* Sr2Cu3Au in Fmmm: r2SCAN theoretical band gap including spin-orbit coupling 0.00 eV
* LaMgAuSn in F-43m: HSE06 theoretical band gap including spin-orbit coupling 0.00 eV
* LaIrCuAl5 in Imm2: r2SCAN theoretical band gap including spin-orbit coupling 0.00 eV
* LaIrSb in Pnma: r2SCAN theoretical band gap including spin-orbit coupling 0.00 eV
* ScHf2Ge2 in P4/mbm: r2SCAN theoretical band gap including spin-orbit coupling 0.00 eV
* Na5Au3 in I4/mcm: r2SCAN theoretical band gap including spin-orbit coupling 0.00 eV
* NbCoIr2 in Cmcm: r2SCAN theoretical band gap including spin-orbit coupling 0.00 eV
* BaLaAu2Sn2 in P-3m1: r2SCAN theoretical band gap including spin-orbit coupling 0.00 eV
* NiSn2Te2F2 in P-4m2: HSE06 theoretical band gap including spin-orbit coupling 0.00 eV
* Mg2Sb in P4/nmm: r2SCAN theoretical band gap including spin-orbit coupling 0.00 eV
* Eu4Sb2O in I4/mmm: r2SCAN+rVV10 theoretical band gap including spin-orbit coupling 0.00 eV
* Zr6CrTe2 in P-62m: r2SCAN theoretical band gap including spin-orbit coupling 0.00 eV
* Ti2SbSe2 in R-3m: r2SCAN+rVV10 theoretical band gap including spin-orbit coupling 0.00 eV
* PTeO5 in Pnma: HSE06 theoretical band gap including spin-orbit coupling 0.00 eV
* La6Ge2Sb3Te in C2/m: r2SCAN+rVV10 theoretical band gap including spin-orbit coupling 0.00 eV
* U2Ni3CuSi4 in P-4m2: r2SCAN theoretical band gap including spin-orbit coupling 0.00 eV